First-principles data

Compound, Symmetry, System, Method, Remark, Surface energy [J/m^2], expt.
α-Si3N4, P31c, (3-1-21) surface, r²SCAN, may be polar, 3.04, "Si3N4 (phase not stated): mean surface energy = 1.8 J/m² (powder, clean, not oxidised)"
Ni₁₅Mn₄Hf, P4/mmm, (100) facet, r²SCAN, -, 2.45, -
CuPr₄S₃, I4/mmm, (100) facet, r²SCAN, -, 0.71, -
Pt₂Te₃, R3̄m, (0001) facet, r²SCAN+rVV10, -, 0.25, -